DFT results

Sc₂SbBi (010) (Pbcm, #57), 3.6 Å thick by DFT-PBEsol -> surface energy 0.81 J m⁻²
TaNbC (Pmc2₁, #26) by DFT-r2SCAN -> compression modulus 256 GPa
NiAg₂CuIr₃ (Cm, #8) by DFT-PBEsol -> computed VBM–CBM gap 0.00 eV
La₄HfAs₅ (I4, #79), tin-for-arsenic substitution (next to 2 Hf and 4 La), 1-in-15 replacement by OFR2 (remark: doubtful: it includes the strain energy of another functional's geometry) -> energy of substitution 1.97 eV
CsPbTlCl₆ (112̄0) (P312, #149), 3.6 Å thick by PET-OMAD-S (machine-learned potential) -> surface energy 0.12 J m⁻²
Rb2RhF6 (P-3m1) by DFT-r2SCAN -> highest spin moment of any atom 0.651 μB
W₂MoS₄Te₂ (Cm, #8), free-standing 2D crystal, 1-layer slab by PET-OMat-S+D3(BJ) (machine-learned potential) -> energy of cleavage 0.55 J m⁻²
CaScCu₂Ge₂ (P3̄m1, #164) by MS-PBEl -> formation energy from the elements -0.59 eV atom⁻¹
SrScSn, (100) film, about 7 Å thick (on the ordered crystal's own axes), with Mn for the outermost Sc by DFT-HSE06 -> computed VBM–CBM gap 0.00 eV
Hf₂SiAsTe₂ (P4̄m2, #115), free-standing 2D crystal, 1-layer slab by rVV10 -> energy of cleavage 0.46 J m⁻²
NdCuSi (P6₃/mmc, #194) by WC -> magnetic moment 1.11 μB/atom
ordered PbS₀.₇₅Te₀.₂₅ (Cm, #8) by r²SCAN+rVV10 -> unit cell dimension a 8.787 angstrom, lattice parameter b 8.636 angstrom, c 7.461 angstrom, interaxial angle β in the conventional cell 125.3 deg
Fe₃Ni₃Pt₈In₂ (Fmm2, #42) by r²SCAN+rVV10 (remark: doubtful: it includes the strain energy of another functional's geometry) -> formation energy from the elements -0.33 eV atom⁻¹
Ir₃Co (112̄0) (R3̄m, #166), 8.0 Å thick by DFT-PBEsol -> average nearest-neighbor distance ⟨d_NN⟩ 2.520 angstrom, slab thickness between the outermost nuclei 6.492 angstrom, shortest interatomic contact 2.421 angstrom
Sr₂AgGa (110) (P4/mmm, #123), 10.8 Å thick by v2-sregTM (remark: doubtful) -> density of states within about 0.2 eV of the Fermi energy 0.696 states/eV per atom
Nb3WMo4 (P4/mmm) by DFT-r2SCAN -> formation energy from the elements -0.12 eV atom⁻¹
MnFe₇ (100) (Cmmm, #65), 6.9 Å thick by MACE-MPA-0 (machine-learned potential) -> surface energy 2.58 J m⁻²
Pt₂Cu₃ (110) (P4₂/m, #84), 8.2 Å thick by vdW-DF-C09 -> electron work function 4.84 eV
FePd₂Au (P4/mmm, #123), ruthenium-for-iron substitution, 1-in-8 replacement by AM05 -> density of states within about 0.4 eV of the Fermi energy 0.769 states/eV per atom, spin polarization near the Fermi level -35.04 %, total magnetic moment per cell 25.97 μB, highest spin moment of any atom 3.118 μB
ordered Sn₀.₂₅Ge₀.₇₅ (100) (C2, #5), H-passivated thin film, t = 4.2 Å by DFT-PBEsol -> ionization potential 4.88 eV
Cr₂Fe₅ (I4/mmm, #139) by r²SCAN-L -> density of states within about 0.2 eV of the Fermi energy 0.740 states/eV per atom, spin polarization near the Fermi level 27.72 %, highest spin moment of any atom 2.470 μB
Pd₈Cu₃ (100) (C2/m, #12), 8.3 Å thick by DFT-r2SCAN -> average nearest-neighbor distance ⟨d_NN⟩ 2.632 angstrom, slab thickness between the outermost nuclei 7.677 angstrom, shortest interatomic contact 2.588 angstrom
ZrWSi (Fmmm, #69) by r²SCAN-L -> density of states within about 0.4 eV of the Fermi energy 0.454 states/eV per atom
WRuO₄ (010) (Cmmm, #65), 10.3 Å thick by DFT-r2SCAN -> average nearest-neighbor distance ⟨d_NN⟩ 1.943 angstrom, slab thickness between the outermost nuclei 9.488 angstrom, shortest interatomic contact 1.918 angstrom